First-principles data

We ran r2SCAN meta-GGA on LaIrGe2Si [I4mm] and found that its C11 is 207 GPa, its C12 is 60.5 GPa, its C13 is 78.7 GPa, its C33 is 194 GPa, its C44 is 59.8 GPa and its C66 is 57.5 GPa. We ran r2SCAN+U on CoFeGe2O6 [C2/c] and found that its C46 is 13.5 GPa. When MgHg2CdS4 [I-42m] is calculated with r2SCAN+rVV10, the C11 is 73.7 GPa, the C12 is 56.8 GPa, the C13 is 55.9 GPa, the C33 is 70.5 GPa, the C44 is 22.5 GPa and the C66 is 24.0 GPa. When Rb2HgB9Se9 [P-1] is calculated with r2SCAN meta-GGA, the C24 is 3.7 GPa, the C25 is -3.0 GPa, the C26 is -2.4 GPa, the C34 is 7.0 GPa, the C35 is -6.1 GPa and the C36 is -3.8 GPa.